Simulation summary

rVV10 run on SeTe5Ti2W (Cm) finished: cell volume per atom = 27 Å^3/atom
DFT-r2SCAN run on BaMg2Ga6 (Immm) finished: cell volume per atom = 22 Å^3/atom
r2SCAN+D3(BJ) run on RhS8Sb3 (R-3m) finished: cell volume per atom = 22 Å^3/atom
DFT-r2SCAN run on Cr3MnO8 (Cm) finished: cell volume per atom = 11 Å^3/atom
CAM-B3LYP run on Pb2SiGeO6 (Fm-3m) finished: cell volume per atom = 11 Å^3/atom
DFT-r2SCAN run on zirconium chromium nitride Zr3Cr2N5 (C2/m) finished: cell volume per atom = 11 Å^3/atom
DFT-PBEsol run on Sc-Fe-Ga-Sn compound Sc3FeGa3Sn2 (P-62m) finished: cell volume per atom = 19 Å^3/atom
DFT-PBEsol run on CdPb2SSe2 (Imm2) finished: cell volume per atom = 25 Å^3/atom